Crystal, Space group, System, Theory, Remark, Change in net magnetic moment per vacancy [μ_B]
tetragonal SrCu4Au8, I4/mmm, neutral Cu-site vacancy (V_{Cu}), r2SCAN, -, 0.00
triclinic Fe4Ni3, P-1, neutral Ni-site vacancy (V_{Ni}), r2SCAN, -, -0.30
tetragonal Ag2InGaTe4, I-4, neutral Ag-site vacancy (V_{Ag}), r2SCAN, -, 0.00
Sc2GeSe, R-3m, neutral Se vacancy, r2SCAN, -, 1.04
cubic Y3InO6, Ia-3, neutral In-site vacancy (V_{In}), r2SCAN, -, 1
monoclinic ZnCoSi2O6, C2/c, neutral O-site vacancy (V_{O}), r2SCAN+U, -, 0.00
Cs3GeSe3, C2/c, neutral Se vacancy, r2SCAN+rVV10, -, 0.00
tetragonal Hf4ZrC5, I4/m, neutral C-site vacancy (V_{C}), r2SCAN, -, 0.00
Ni2SiO4 spinel, -, neutral O-site vacancy (V_{O}), r2SCAN, -, 0.00
Ag2InGaSe4, I-4, neutral Ag vacancy, r2SCAN+rVV10, -, 0.00
hexagonal CaAg2Al3, P6/mmm, neutral Al-site vacancy (V_{Al}), r2SCAN, -, 0.00
hexagonal YPt2Zn3, P6/mmm, neutral Zn-site vacancy (V_{Zn}), r2SCAN, -, 0.00
rhombohedral Ge2Se3, R-3m, neutral Se-site vacancy (V_{Se}), r2SCAN+rVV10, -, 0.00
triclinic Ca4HfN4, P-1, neutral N-site vacancy (V_{N}), r2SCAN, unsure, 0.00
HoCuW2O8, P2/c, neutral O vacancy, r2SCAN, 4f moments left out, 0.00
LiInS2, Pna21, neutral S vacancy, r2SCAN+rVV10, -, 0.00
wolframite-type ScNbO4, P2/c, neutral Sc vacancy, r2SCAN, -, 1
Rb2HgSnTe4, I-42m, neutral Te vacancy, r2SCAN+rVV10, -, 0.00
tetragonal La2BiTe, I41/amd, neutral La-site vacancy (V_{La}), r2SCAN+rVV10, -, 0.00
monoclinic Mg2HgSe3, Cc, neutral Mg-site vacancy (V_{Mg}), r2SCAN+rVV10, -, 0.00
antiperovskite La3AlN, -, neutral N-site vacancy (V_{N}), r2SCAN, -, 0.00
CaPtCu4, P-6m2, neutral Ca vacancy, r2SCAN, -, 0.00
monoclinic CuBeGaSe3, Cc, neutral Cu-site vacancy (V_{Cu}), r2SCAN, -, 0.00
rhombohedral Ni3CoO6, R-3, neutral O-site vacancy (V_{O}), r2SCAN, -, 0.00